Computed values

Within PBEsol, Zr3Ba2O8 (space group C2/m) is found to have a θ_D^el of 365.8 K.
CuNi4Ta (space group F-43m) was studied in AM05, where its density of states N(E) averaged over approximately E_F ± 0.4 eV equals 0.715 states/eV per atom.
Within r2SCAN+rVV10, the Sc2SiS(11-20) surface (space group R-3m) (film thickness 9.2 Å) is found to have an E_surf of 1.64 J/m².
Within r2SCAN, the neutral tellurium vacancy (V_Te) (next to 3 Sb) in a sheet of ScSbSe2Te (30-atom simulation cell) is found to have a calculated widest DOS gap near the Fermi level E_F of 0.441 eV and a calculated energy gap between occupied and unoccupied states of 0.441 eV.
The neutral cobalt vacancy (V_Co) in PtCoIr2 (space group R3m) (36-atom simulation cell) was studied in HSE06, where its density of states N(E) averaged over approximately E_F ± 0.4 eV equals 0.634 states/eV per atom.
A neutral aluminum antisite on the ruthenium site (Al_Ru) in Al4Pd2RuLa (space group R-3m) (32-atom supercell, referenced to the pure elements) was studied in optB88-vdW (remark: doubtful: it includes the strain energy of another functional's geometry), where its formation energy equals 1.84 eV.
GaIn2TeSe2 (space group P3m1) was studied in r2SCAN+D3(BJ), where its E_f equals -0.56 eV per atom.
The neutral rhodium vacancy (Vac_Rh) in RhV2C (space group P63/mmc) (32-atom supercell, referenced to the pure elements) was studied in r2SCAN+SOC (remark: doubtful: it includes the strain energy of another functional's geometry), where its formation energy equals 2.87 eV.
Within rVV10, Al substituting for Sn (next to 3 S and 3 Se) in Hf2Sn2S5Se3 (space group P3m1) (1 in 6) is found to have a substitutional energy of -0.80 eV.
Ga substituting for As in Cu3AsS4 (space group I-42m) (1 in 5) was studied in r2SCAN, where its a-axis lattice constant equals 5.254 angstrom, its lattice constant c equals 10.48 angstrom, its mean distance between the dopant and its 4 nearest neighbours equals 2.283 angstrom and its ΔV/V (per-atom volumes) equals -0.175 %.
Within EAM (force field), PtCoW2 (space group I4/mmm) is found to have a c44 of 78.61 GPa and a Hill-averaged Poisson ratio of 0.423.
Within HSE06, manganese on the nickel site (Mn_Ni) (next to 9 Ni and 3 Si) in Ni5Si (space group P-62m) (1 of 30 replaced) (remark: doubtful: it includes the strain energy of another functional's geometry) is found to have a substitutional energy of -4.04 eV.